Calculated properties

reaction 2 NiCp(NO)(g) + 5 [Al(CH3)2Cl]2(g) + 25/2 H2(g) → Ni2Al3(s) + 2 AlCp(g) + 5 Al(CH3)Cl2(g) + 15 CH4(g) + 2 NH3(g) + 2 H2O(g)
functional: optB88-vdW//rev-vdW-DF2
remark: this method missed its lab check, putting depositions too far uphill
reaction energy without zero-point or thermal corrections: -9.85 eV
ΔG<sub>rxn</sub> (200 °C, each gas at 1 bar): -12.34 eV
ΔG<sub>rxn</sub> (300 °C, each gas at 1 bar): -13.20 eV
ΔG<sub>rxn</sub> (400 °C, each gas at 1 bar): -14.00 eV

reaction Ru(cymene)(chd)(g) + 5 CH3CH2OH(g) → Ru(s) + 5 CH3CHO(g) + 8 C2H4(g), chd: 1,3-cyclohexadiene, cymene: p-cymene
functional: r2SCAN+rVV10//rev-vdW-DF2
remark: this method missed its lab check, putting depositions too far uphill
reaction energy without zero-point or thermal corrections: 8.20 eV
ΔG<sub>rxn</sub> (200 °C, each gas at 1 bar): 1.40 eV
ΔG<sub>rxn</sub> (300 °C, each gas at 1 bar): 0.18 eV
ΔG<sub>rxn</sub> (400 °C, each gas at 1 bar): -1.03 eV

the reaction CoH(PF3)4(g) + 4/3 O3(g) → Co(s) + 4 POF3(g) + 1/2 H2(g)
functional: rev-vdW-DF2
remark: this method missed its lab check, putting depositions too far uphill
reaction energy without zero-point or thermal corrections: -10.74 eV
ΔG<sub>rxn</sub> (200 °C, each gas at 1 bar): -12.07 eV
ΔG<sub>rxn</sub> (300 °C, each gas at 1 bar): -12.35 eV
ΔG<sub>rxn</sub> (400 °C, each gas at 1 bar): -12.60 eV

W(C<sub>6</sub>H<sub>6</sub>)<sub>2</sub>(g) + 9 CH<sub>3</sub>OH(g) → W(s) + 9 CO(g) + 12 CH<sub>4</sub>(g)
functional: RPBE//rev-vdW-DF2
remark: this method missed its lab check, putting depositions too far uphill
reaction energy without zero-point or thermal corrections: -4.00 eV
ΔG<sub>rxn</sub> (200 °C, each gas at 1 bar): -12.64 eV
ΔG<sub>rxn</sub> (300 °C, each gas at 1 bar): -14.19 eV
ΔG<sub>rxn</sub> (400 °C, each gas at 1 bar): -15.72 eV

the reaction Ir(hfac)(CO)2(g) + 9/2 H2(g) + 3/2 O2(g) → Ir(s) + CF3CHO(g) + CO2(g) + 3 CO(g) + CH4(g) + H2O(g) + 3 HF(g), hfac: hexafluoroacetylacetonate
functional: rev-vdW-DF2
remark: this method missed its lab check, putting depositions too far uphill
reaction energy without zero-point or thermal corrections: -6.41 eV
ΔG<sub>rxn</sub> (200 °C, each gas at 1 bar): -8.72 eV
ΔG<sub>rxn</sub> (300 °C, each gas at 1 bar): -9.28 eV
ΔG<sub>rxn</sub> (400 °C, each gas at 1 bar): -9.84 eV